With DFT (r2SCAN), we obtain for Sr2PaVS6 (space group P21/c) a nearest neighbours (V–S) of 2.43 Å, a nearest neighbours (Pa–S) of 2.61 Å and a nearest neighbours (Sr–S) of 3.00 Å.
Calculations on Mo2CrPtN (space group P4/mmm) with DFT (r2SCAN) yield a nearest neighbours (Cr–N) of 2.01 Å, a nearest neighbours (Mo–N) of 2.02 Å and a nearest neighbours (Mo–Pt) of 2.85 Å.
Calculations on titanyl fluoride (space group C2221) with DFT (r2SCAN) yield a nearest neighbours (Ti–O) of 1.79 Å and a nearest neighbours (Ti–F) of 1.89 Å.
Calculations on C5H14Cl2N2O3Pt (space group P-1) with r2SCAN+rVV10 yield a nearest neighbours (H–O) of 0.98 Å, a nearest neighbours (N–H) of 1.03 Å, a nearest neighbours (H–C) of 1.09 Å, a nearest neighbours (N–C) of 1.29 Å, a nearest neighbours (C–C) of 1.48 Å and a nearest neighbours (N–Pt) of 1.99 Å.
Calculations on Fr2ScF5 (space group P4/mmm) with DFT (r2SCAN) yield a nearest neighbours (Sc–F) of 2.00 Å and a nearest neighbours (Fr–F) of 3.21 Å.
With DFT (r2SCAN), we obtain for HfTi5Zn4 (space group P4/mmm) a nearest neighbours (Ti–Zn) of 2.70 Å and a nearest neighbours (Hf–Ti) of 2.99 Å.
With r2SCAN+rVV10, we obtain for Rb2ZnSe2 (space group Ibam) a nearest neighbours (Zn–Se) of 2.50 Å and a nearest neighbours (Rb–Se) of 3.46 Å.
Calculations on LaPdP (space group P-6m2) with DFT (r2SCAN) yield a nearest neighbours (Pd–P) of 2.46 Å and a nearest neighbours (La–P) of 3.18 Å.